In the lab, unstrained Li3Sb (β, Fm-3m) shows a density of 3.29 g/cm³. When Li3Sb (space group Fm-3m) (+2% biaxial strain in the (001) plane) is calculated with DFT-r2SCAN, the calculated density is 3.330 g/cm3, the average distance from each atom to its closest neighbor is 2.849 Å, the minimum distance from Sb to its nearest neighbors is 2.849 Å, the longest Sb–X distance (X = first-shell neighbor) is 2.849 Å and the perpendicular strain ε⊥ along the (001) normal is -1.903 %.
We ran DFT-r2SCAN on rhombohedral B7N6Sb (space group R3m, no. 160) and found that its calculated density is 4.343 g/cm3, its average distance from each atom to its closest neighbor is 1.619 Å, its a-axis length is 2.620 Å, its c lattice constant is 54.31 Å and its average Sb-site bond length (4 nearest neighbors) is 2.566 Å.